First-principles data

| Crystal | Space group | Case | Functional | Magnetic moment of Mn [μB] |
|---|---|---|---|---|
| Ru | P63/mmc | solute Mn on the (0001) surface, unreconstructed, with the A step (close-packed, with a square microfacet), on the vicinal (01-19) surface with terraces 10.5 Å wide on average, between A and B steps in turn, one Mn per 8.1 Å of step, with Mn in place of a step-edge Ru atom | PBEsol | 3.3 |